{"compound": "Ga3PBiSb", "space_group": "P3m1", "method": "GGA-PBEsol", "ΔEf [eV atom⁻¹]": -0.07}